First-principles data

## C18H14F4N2O2 [#2]
r2SCAN+rVV10 results
number of electrons in occupied 2p states per C atom: 2.6
band center ε_2p − E_VBM of occupied C states: -5.73 eV
number of electrons in occupied 1s states per H atom: 0.7
band center ε_1s − E_VBM of occupied H states: -6.44 eV
number of electrons in occupied 2p states per O atom: 4.7
band center ε_2p − E_VBM of occupied O states: -5.04 eV

## K2PdBr2Cl4 [I4/mmm]
r2SCAN+rVV10 results
number of electrons in occupied 3p states per K atom: 6.0
band center ε_3p − E_VBM of occupied K states: -11.87 eV
number of electrons in occupied 4d states per Pd atom: 8.3
band center ε_4d − E_VBM of occupied Pd states: -3.66 eV
number of electrons in occupied 4p states per Br atom: 5.4
band center ε_4p − E_VBM of occupied Br states: -1.42 eV

## CsTl2NpCl6 [P21/c]
r2SCAN+U results
number of electrons in occupied 5p states per Cs atom: 6.0
band center ε_5p − E_VBM of occupied Cs states: -8.16 eV
number of electrons in occupied 6s states per Tl atom: 1.9
band center ε_6s − E_VBM of occupied Tl states: -4.44 eV
number of electrons in occupied 6p states per Tl atom: 0.7
number of electrons in occupied 6d states per Np atom: 1.6

## GaNi6Se2 [#107]
r2SCAN results
number of electrons in occupied 4p states per Se atom: 4.5
DOS-weighted average of E − E_F over occupied Se 4p states: -5.17 eV

## AlPt3Ti [#15]
r2SCAN results
number of electrons in occupied 3d states per Ti atom: 2.8
DOS-weighted average of E − E_F over occupied Ti 3d states: -2.88 eV
number of electrons in occupied 5d states per Pt atom: 9.0
DOS-weighted average of E − E_F over occupied Pt 5d states: -3.96 eV
number of electrons in occupied 3p states per Al atom: 2.4
DOS-weighted average of E − E_F over occupied Al 3p states: -4.41 eV

## C6H9IS3 [#2]
r2SCAN+rVV10 results
number of electrons in occupied 2p states per C atom: 3.1
number of electrons in occupied 1s states per H atom: 0.6
band center ε_1s − E_VBM of occupied H states: -5.51 eV
number of electrons in occupied 3p states per S atom: 4.0
number of electrons in occupied 5p states per I atom: 5.7
band center ε_5p − E_VBM of occupied I states: -0.14 eV

## Ti4FeCo3 [P4/mmm]
r2SCAN results
number of electrons in occupied 3d states per Ti atom: 2.9
DOS-weighted average of E − E_F over occupied Ti 3d states: -2.32 eV
number of electrons in occupied 3d states per Fe atom: 6.9
DOS-weighted average of E − E_F over occupied Fe 3d states: -1.99 eV
number of electrons in occupied 3d states per Co atom: 7.8
DOS-weighted average of E − E_F over occupied Co 3d states: -2.63 eV

## Mn2ZrBC [#63]
r2SCAN results
number of electrons in occupied 4d states per Zr atom: 2.9
number of electrons in occupied 3d states per Mn atom: 5.7
DOS-weighted average of E − E_F over occupied Mn 3d states: -2.94 eV
number of electrons in occupied 2p states per B atom: 2.7
DOS-weighted average of E − E_F over occupied B 2p states: -3.78 eV
number of electrons in occupied 2p states per C atom: 3.3

## C12H12N2S2 [#4]
r2SCAN+rVV10 results
number of electrons in occupied 2p states per C atom: 2.8
band center ε_2p − E_VBM of occupied C states: -4.89 eV
number of electrons in occupied 1s states per H atom: 0.7
band center ε_1s − E_VBM of occupied H states: -5.89 eV
number of electrons in occupied 2p states per N atom: 3.6
band center ε_2p − E_VBM of occupied N states: -3.13 eV

## ZnRh4Sr2Sb3 [#115]
r2SCAN results
number of electrons in occupied 4d states per Rh atom: 8.6
DOS-weighted average of E − E_F over occupied Rh 4d states: -2.48 eV
number of electrons in occupied 3d states per Zn atom: 10
DOS-weighted average of E − E_F over occupied Zn 3d states: -7.27 eV
number of electrons in occupied 5s states per Sb atom: 1.6
DOS-weighted average of E − E_F over occupied Sb 5s states: -10.19 eV

## GaIr2Ca2Ge3 [#8]
r2SCAN results
number of electrons in occupied 4s states per Ge atom: 1.5
DOS-weighted average of E − E_F over occupied Ge 4s states: -8.87 eV
number of electrons in occupied 4p states per Ge atom: 3.0
DOS-weighted average of E − E_F over occupied Ge 4p states: -3.45 eV

## AlAu2EuSi [#129]
r2SCAN results
number of electrons in occupied 3p states per Al atom: 2.3
DOS-weighted average of E − E_F over occupied Al 3p states: -3.26 eV
number of electrons in occupied 3p states per Si atom: 3.0
DOS-weighted average of E − E_F over occupied Si 3p states: -3.49 eV

## Ti4ZrSr5O15 [#123]
r2SCAN results
number of electrons in occupied 4d states per Zr atom: 1.8
band center ε_4d − E_VBM of occupied Zr states: -3.36 eV
number of electrons in occupied 3d states per Ti atom: 2.0
band center ε_3d − E_VBM of occupied Ti states: -3.30 eV
number of electrons in occupied 2p states per O atom: 5.1
band center ε_2p − E_VBM of occupied O states: -2.21 eV

## Al2CaBa2Ge2 [#71]
r2SCAN results
number of electrons in occupied 4p states per Ge atom: 3.8
DOS-weighted average of E − E_F over occupied Ge 4p states: -2.14 eV

## Sr8As5I [I-4]
r2SCAN+rVV10 results
number of electrons in occupied 4s states per As atom: 1.8
band center ε_4s − E_VBM of occupied As states: -9.13 eV
number of electrons in occupied 4p states per As atom: 5.0
band center ε_4p − E_VBM of occupied As states: -1.07 eV
number of electrons in occupied 5p states per I atom: 5.7
band center ε_5p − E_VBM of occupied I states: -4.74 eV

## HfPt2Ga2 [Pmmn]
r2SCAN results
number of electrons in occupied 5d states per Hf atom: 2.9
DOS-weighted average of E − E_F over occupied Hf 5d states: -3.35 eV
number of electrons in occupied 5d states per Pt atom: 8.9
DOS-weighted average of E − E_F over occupied Pt 5d states: -4.12 eV
number of electrons in occupied 4s states per Ga atom: 1.1
DOS-weighted average of E − E_F over occupied Ga 4s states: -6.96 eV

## CsBC4N4 [#88]
r2SCAN results
number of electrons in occupied 2p states per N atom: 3.5
band center ε_2p − E_VBM of occupied N states: -0.80 eV

## Y3NiPt2Sn3 [P-62m]
r2SCAN results
number of electrons in occupied 5s states per Sn atom: 1.4
DOS-weighted average of E − E_F over occupied Sn 5s states: -7.92 eV
number of electrons in occupied 5p states per Sn atom: 2.9
DOS-weighted average of E − E_F over occupied Sn 5p states: -3.13 eV

## GaZnSc [#187]
r2SCAN results
number of electrons in occupied 3d states per Sc atom: 2.0
DOS-weighted average of E − E_F over occupied Sc 3d states: -1.76 eV
number of electrons in occupied 3d states per Zn atom: 9.9
DOS-weighted average of E − E_F over occupied Zn 3d states: -7.60 eV
number of electrons in occupied 4s states per Ga atom: 1.3
DOS-weighted average of E − E_F over occupied Ga 4s states: -6.91 eV

## C12H14Cl2N4Pd2 [P21/c]
r2SCAN+rVV10 results
number of electrons in occupied 4d states per Pd atom: 8.8
band center ε_4d − E_VBM of occupied Pd states: -1.95 eV
number of electrons in occupied 2p states per C atom: 2.8
band center ε_2p − E_VBM of occupied C states: -4.77 eV
number of electrons in occupied 2p states per N atom: 3.7
band center ε_2p − E_VBM of occupied N states: -6.27 eV

## C4H3BrO4 [#2]
r2SCAN+rVV10 results
number of electrons in occupied 2p states per C atom: 2.2
band center ε_2p − E_VBM of occupied C states: -5.09 eV
number of electrons in occupied 1s states per H atom: 0.5
band center ε_1s − E_VBM of occupied H states: -6.64 eV
number of electrons in occupied 2p states per O atom: 4.6
band center ε_2p − E_VBM of occupied O states: -3.68 eV

## NiO2 [R-3m]
r2SCAN+U+rVV10 results
number of electrons in occupied 3d states per Ni atom: 7.9
band center ε_3d − E_VBM of occupied Ni states: -3.55 eV
number of electrons in occupied 2p states per O atom: 4.7
band center ε_2p − E_VBM of occupied O states: -2.96 eV

## Bi12Ir4Ca [#204]
r2SCAN+rVV10 results
number of electrons in occupied 5d states per Ir atom: 8.1
DOS-weighted average of E − E_F over occupied Ir 5d states: -3.06 eV
number of electrons in occupied 6s states per Bi atom: 1.8
DOS-weighted average of E − E_F over occupied Bi 6s states: -11.42 eV
number of electrons in occupied 6p states per Bi atom: 3.2
DOS-weighted average of E − E_F over occupied Bi 6p states: -3.37 eV

## C13H12Br2N2Zn [#2]
r2SCAN+rVV10 results
number of electrons in occupied 2p states per C atom: 2.8
band center ε_2p − E_VBM of occupied C states: -4.98 eV
number of electrons in occupied 4p states per Br atom: 5.7
band center ε_4p − E_VBM of occupied Br states: -1.37 eV

## MnAgRbSe2 [#67]
r2SCAN+rVV10 results
number of electrons in occupied 4p states per Rb atom: 6.0
band center ε_4p − E_VBM of occupied Rb states: -11.07 eV
number of electrons in occupied 4d states per Ag atom: 9.8
band center ε_4d − E_VBM of occupied Ag states: -3.75 eV
number of electrons in occupied 3d states per Mn atom: 5.4
band center ε_3d − E_VBM of occupied Mn states: -2.44 eV

## Fe4Hf4Si7 [#139]
r2SCAN results
number of electrons in occupied 5d states per Hf atom: 3.3
DOS-weighted average of E − E_F over occupied Hf 5d states: -2.88 eV
number of electrons in occupied 3d states per Fe atom: 7.0
DOS-weighted average of E − E_F over occupied Fe 3d states: -2.52 eV
number of electrons in occupied 3p states per Si atom: 2.9
DOS-weighted average of E − E_F over occupied Si 3p states: -4.17 eV

## ScLiAs2O7 [#5]
r2SCAN results
number of electrons in occupied 3d states per Sc atom: 1.1
band center ε_3d − E_VBM of occupied Sc states: -2.67 eV
number of electrons in occupied 4s states per As atom: 0.5
band center ε_4s − E_VBM of occupied As states: -8.32 eV
number of electrons in occupied 4p states per As atom: 1.2
band center ε_4p − E_VBM of occupied As states: -4.50 eV

## Ir2Ca2Si2B [#12]
r2SCAN results
number of electrons in occupied 5d states per Ir atom: 8.1
DOS-weighted average of E − E_F over occupied Ir 5d states: -3.90 eV
number of electrons in occupied 3p states per Si atom: 3.1
DOS-weighted average of E − E_F over occupied Si 3p states: -3.71 eV
number of electrons in occupied 2p states per B atom: 2.6
DOS-weighted average of E − E_F over occupied B 2p states: -3.74 eV

## Ba2CuAgP2 [P-6m2]
r2SCAN+rVV10 results
number of electrons in occupied 3p states per P atom: 4.7
DOS-weighted average of E − E_F over occupied P 3p states: -2.72 eV

## Sr2GeSe2S2 [#40]
r2SCAN+rVV10 results
number of electrons in occupied 4s states per Ge atom: 1.2
band center ε_4s − E_VBM of occupied Ge states: -9.28 eV
number of electrons in occupied 4p states per Ge atom: 2.3
number of electrons in occupied 4p states per Se atom: 4.9
band center ε_4p − E_VBM of occupied Se states: -1.33 eV
number of electrons in occupied 3p states per S atom: 5.0

## Mn2SnP3O12 [#167]
r2SCAN+U results
number of electrons in occupied 3p states per P atom: 1.1
DOS-weighted average of E − E_F over occupied P 3p states: -6.58 eV
number of electrons in occupied 2p states per O atom: 5.1
DOS-weighted average of E − E_F over occupied O 2p states: -4.48 eV

## Tl4CdBr6 [P4/mnc]
r2SCAN+rVV10 results
number of electrons in occupied 6s states per Tl atom: 1.9
band center ε_6s − E_VBM of occupied Tl states: -3.52 eV
number of electrons in occupied 6p states per Tl atom: 0.9
number of electrons in occupied 4d states per Cd atom: 10
band center ε_4d − E_VBM of occupied Cd states: -7.55 eV
number of electrons in occupied 4p states per Br atom: 5.4